DFT results

[PET-MAD (a learned potential)] O on V/Tc/V(110) (ε = -3%): O adsorption energy at 1/4 ML coverage = -6.11 eV, adsorption energy of oxygen on increasing the coverage from 1/4 to 1/2 ML = -5.42 eV, differential O adsorption energy from 1/2 to 1 ML = -4.48 eV, O–surface stretching frequency at 1/4 ML = 519 1/cm
[r2SCAN (our DFT code, free layers: 2, layers: 4, spin orbit: False)] O-covered Re monolayer on Re/Nb(110) under a strain of -4.3%: O adsorption energy at 1/4 ML coverage = -4.19 eV, adsorption energy of oxygen on increasing the coverage from 1/4 to 1/2 ML = -3.72 eV
[r2SCAN (VASP, on a learned potential's structure)] B atom moving along the Si(II)–O–Ge linkage, with Ge in place of Si(IV), in model B of the interface between Si(001) and SiO2 strained by -1.2% (across 21, 150° Si–O–Si angle): energy after the jump minus energy before = -0.425 eV, migration barrier Em = 0.232 eV
[r2SCAN (CP2K, relaxed)] nitrogen moving between two CH2-substituted O sites by way of Si⁴⁺ at the -1.2%-strained interface between Si(110) and SiO2 (model A, Si–O–Si angles of 143° and 138° around site 30): energy after the jump minus energy before = 2.80 eV, migration barrier Em = 4.47 eV
[PET-MAD (a learned potential)] (10-13) GB in ruthenium decorated with C in void 1 and missing its loosely packed Ru atom: ΔE_seg per defect = -0.277 eV, GB expansion eGB = 0.601 Å
[r2SCAN (VASP)] oxygen adlayer formed by exposing Rh(111) to 1000 langmuirs of O2 at 250 K: adsorption energy of the last O atoms added = -1.55 eV, adsorption energy averaged over all adsorbed O atoms = -1.85 eV
[r2SCAN (VASP, relaxed)] Se-doped a-Ti0.33(Si,Ge)0.67/Si0.5Ge0.5 contact (sample 2, dopant on Ge site 3 in plane 1, next to 1 Ti, 2 Ge and 1 Si): dopant segregation energy referenced to the bulk = -1.49 eV, n-SBH change = -0.641 eV, dopant-induced volume change ΔV = 4.23 Å3
[kinetic Monte Carlo on the mean of r2SCAN and BEEF-vdW] oxygen adlayer formed by exposing Au(111) to 30 langmuirs of O2 at 400 K (remark: a saddle wasn't confirmed): O coverage = 0.00 ML
[HSE06 hybrid DFT] Si hop via Si0–Si2+–O at the (001) Si/SiO2 interface (model B, strain ε = +5.6%, entry 46, d_Si–Si = 2.34 Å, θ_Si–O–Si = 150°): energy of formation relative to the atom in the silicon crystal = 3.39 eV, energy after the jump minus energy before = 0.157 eV
[LDA (CP2K, on a learned potential's structure)] 2-fold supercell of the Σ3(112) tungsten grain boundary with fluorine in interstice 1 and sulfur replacing the host atom at the spacious site: RA = 1.645 fΩ m²
[BEEF-vdW (Quantum ESPRESSO)] O2 on Ir(111), bare (remark: may be unconverged): work function prior to adsorption of O2 = 5.64 eV
[r2SCAN (CP2K, on a learned potential's structure)] Ge hopping along O-Si⁴⁺-O at a Si(110)/SiO2 interface, model D (around 20: Si-O-Si 140° and 144°) at -5.0% strain: energy after the jump minus energy before = -1.83 eV, migration barrier Em = 0 eV